Calculated properties

## Cd5HgS3TeSe2 (Cm)
GGA-PBEsol results
energy of mixing ΔE$_{mix}$ (reference states: Cd$_{5}$HgS$_{3}$Te$_{3}$ and Cd$_{5}$HgS$_{3}$Se$_{3}$, both in space group Cm): 8.820 meV/atom